Crystal  Space group  Case  expt.  Functional  Computed band gap [eV]
B1 zinc oxide  -  -  ZnO (hexagonal): band gap 3.2 eV (300 K, direct)  sX-LDA  3.01
Sc3Zr2N4  R-3m  -  -  N12  0.00
Sb₁₀Te₃  R-3m, #166  with the lattice vectors of Bi₁₀Te₃  -  rev-vdW-DF2  0.00
Y₂AsSb  R-3m, #166  -  -  revTPSS  0.00
Tl₂SnSeTe  P2₁/m, #11  -  -  HSE06 hybrid DFT  0.87
Be₂Cd₃S₄Te  R3m, #160  -  -  HSE06 hybrid DFT  1.80
Eu₃ScPt₄  P4/mmm, #123  -  -  HSE03  0.00
TlGaSSe  P3m1, #156  +0.75% axial strain in the [1-100] direction  -  r2SCAN+D3(BJ)  0.35
LaLiCdAs₂  P3m1, #156  -  -  HSE06 hybrid DFT  1.27
NaAg₃HfS₄  Imm2, #44  -  -  TPSSh  2.19
NbCr₃Al₂C₂  P3m1, #156  -  -  HSEsol+SOC  0.00
Zr3Pt2NiGe3  P3m1  on the lattice of Ti3Pt2NiGe3  -  HSEsol+SOC  1.15